Computed values

When orthorhombic KAlTeSe [Fmmm, orthorhombic] is calculated with r2SCAN+rVV10, the magnetic moment is 0.00 μ_B/atom.
When triclinic Ba₇Ca₈Pd(O₂)₁₆ [P1, triclinic] (non-spin-polarized) is calculated with PBE0, the average volume per atom is 15.0 Å3/atom.
When spinel-type lithium molybdate (311) is calculated with r2SCAN+U+rVV10, the surface energy σ is 0.81 J m⁻².
When interstitial H in ErBO3 [R-3c] is calculated with the study of a defect (r2SCAN, against HSE06's band edges), the defect formation enthalpy at mid-gap E_F under the growth conditions most favourable to the defect is 1.77 eV.
When the point defect Va_O× in monoclinic TiTeO₅ [P2₁/c, monoclinic] is calculated with DFT (r2SCAN), the change in total supercell magnetisation on introducing a vacancy is 0.00 μB.
When Y2Te3 [C2/m] is calculated with r2SCAN+D4, the magnetic moment is 0.00 μ_B/atom.
We ran RPBE on the (0001) surface plane of rhombohedral Fe₃Co₁₄Ni₆B₆ (iron cobalt nickel boride) [R3̄m, rhombohedral] and found that its RPBE ΔE_ads(*H) is -0.55 eV, its RPBE-calculated adsorption energy E_ads for OH is -0.14 eV and its difference in adsorption energy (H minus OH) calculated with the RPBE functional is -0.41 eV.
When PrPdSb [P63/mmc] is calculated with DFT (r2SCAN), the shear modulus is 35 GPa and the Young's modulus of elasticity is 94 GPa.
We ran DFT (r2SCAN) on rhombohedral TlZn₈Co₁₅S₃₂ (thallium zinc cobalt sulfide) [R3̄m, rhombohedral] and found that its computed band gap E_g is 0.92 eV.
When orthorhombic SrAl₂C₂ (strontium aluminum carbide) [Pnma, orthorhombic] is calculated with DFT (r2SCAN), the shear modulus is 97 GPa and the Young's modulus of elasticity is 230 GPa.
When orthorhombic W₂MoGeSi₅ [Fmm2, orthorhombic] is calculated with DFT (r2SCAN), the ρ is 9.14 g/cm^3, the E_hull (compound itself excluded from the hull) is 31 meV per atom, the atomization energy per atom is 5.70 eV/atom and the density of states at the Fermi energy is 0.07 per eV per atom.
When stannite-type Cu₂HgGeS₄ is calculated with hybrid DFT (HSE06), the hole Fermi surface complexity factor (HSE06) is 1.2, the smallest principal hole effective mass (HSE06) is 0.67 m_0, the HSE06-calculated hole mass m_h along the highest-mass direction is 0.79 m_0, the smallest HSE06-calculated vertical energy distance from the hole band to the next band near the VB edge is 0.02 eV, the assured hole Fermi surface complexity factor (HSE06) is 1.2 and the assured hole density-of-states effective mass (HSE06) is 0.82 m_0.
When the (111) surface plane of cubic Sc₈Ag₄Ga₃Sn intermetallic [Pm3̄m, cubic] is calculated with DFT (PBEsol), the surface energy σ is 1.40 J m⁻².
When tetragonal PbS₄ (lead sulfide) [P4₁2₁2, tetragonal] is calculated with r2SCAN+rVV10, the computed direct gap E_g^dir is 1.78 eV.
We ran a search for surface states (r2SCAN) on monoclinic SrSi₄O₉ [C2, monoclinic] and found that its computed extent of occupied surface states into the band gap is 0.15 eV.
When tetragonal MgMnSi (magnesium manganese silicide) [P4/nmm, tetragonal] is calculated with DFT (r2SCAN), the magnetic moment is 0.00 μ_B/atom.
We ran DFT (r2SCAN) on monoclinic LiCuAl₂S₄ (lithium copper aluminum sulfide) [P2₁, monoclinic] and found that its energy separation to the next conduction band at the CBM is 0.21 eV, its smallest energy separation to the next band among states near the valence band maximum is 0.05 eV, its hole effective mass in the lightest direction is 1.37 m_0, its m_h* along the heaviest direction is 12.93 m_0, its abs(E_v↑ − E_v↓) is 0.00 eV and its separation ΔE between the top valence band and the next lower band at the hole band edge is 0.20 eV.
When hexagonal Li₂Ba₂AgAsTe₂ [P6₃/mmc, hexagonal] is calculated with DD-RSH-CAM with spin-orbit coupling, the computed DD-RSH-CAM E_g(min. direct) − E_g(fundamental) is 0.05 eV.
We ran DFT (r2SCAN) on orthorhombic Pd₄Te (palladium telluride) [Fdd2, orthorhombic] and found that its bulk modulus B_0 is 136 GPa.
We ran r2SCAN+rVV10 on monoclinic As₂SeS₂ (001) [C2/m, monoclinic] and found that its surface energy σ is 0.25 J m⁻².
We ran DFT (r2SCAN) on the point defect Va_Mg× in rhombohedral Mg₄VO₅ (magnesium vanadium oxide) [R3̄m, rhombohedral] and found that its change in total supercell magnetisation on introducing a vacancy is 0.15 μB.
When orthorhombic NaCdP (sodium cadmium phosphide) [Pnma, orthorhombic] is calculated with DFT (r2SCAN), the heat of formation is -0.46 eV/atom.
We ran DFT (r2SCAN) on triclinic Pd₁₈P₂₃S₁₃ [P1, triclinic] and found that its magnetic moment is 0.00 μ_B/atom.
We ran HSE06 (on a learned potential's structures, which DFT didn't relax again where its forces were small, with any size correction from that potential's own relaxations, and in HSE06's lattice) on Ca2BiVO6 [Cmc21] (ion: O, by: vacancy, directions: 1) (remark: here with no correction for the supercell's size) and found that its O vacancy migration barrier along the lowest-energy path (HSE06) is 0.49 eV.